Computed values

* a free-standing (0001) film of 6 cation layers cut from wurtzite (P63mc) ZnO, 2×2 cell, with 1 × (OH⁻ added on the positive face and H⁺ added on the negative face) per 36 Å² cell: r²SCAN+rVV10 (remark: not checked against measurements) fraction of the bulk polar displacement present at the slab centre, along the bulk polar direction 77 %, magnitude of the in-plane cation–anion polar displacement at the film center 0.000 Å, cation off-centering with respect to the anion sublattice in the middle of the film, toward the positive face 0.483 Å
* a free-standing (101) film of 8 cation layers cut from polar orthorhombic (Pca21) Hf0.5Zr0.5O2, polar axis c, Hf and Zr in alternate planes, with 1 NH3 taken up on each face per 37 Å² cell: r²SCAN+rVV10 (remark: not checked against measurements; it may have no barrier to the lower form; only metastable) fraction of the bulk polar displacement present at the slab centre, along the bulk polar direction 53 %, magnitude of the in-plane cation–anion polar displacement at the film center 0.161 Å, cation off-centering with respect to the anion sublattice in the middle of the film, toward the positive face 0.057 Å